DFT results

monoclinic O7Sc2V2(010) surface in C2/m, 8.9 Å thick film by PBEsol+DMFT -> maximum PM-phase persistent d-shell moment 0.802 μ_B, largest equal-time local magnetic moment of any d shell 1.602 μ_B, quasiparticle mass enhancement factor m*/m_b 2.524
trigonal ordered Sr0.5Ca0.5AgAs(11-20) surface in P-3m1, 11.1 Å thick film by MS1 -> ionization potential 3.65 eV